Crystal; Symmetry; Case; Method; Result
BaPt3Cu2; P6/mmm; -; DFT (LDA); "density of states within about 0.2 eV of the Fermi level 0.515 states/eV per atom; shear modulus (Hill average) 69.87 GPa; Young's modulus (Hill average) 183.1 GPa; elastic constant C11 253.8 GPa; elastic constant C12 112.7 GPa; elastic constant C13 112.7 GPa"
Eu2AgAuAs2; P-6m2, #187; +3% [1-100] uniaxial strain; DFT-HSE06; "density of states within about 0.2 eV of the Fermi level 0.021 states/eV per atom; spin polarisation near the Fermi level 52.69 %; largest spin moment on one atom 6.709 μB"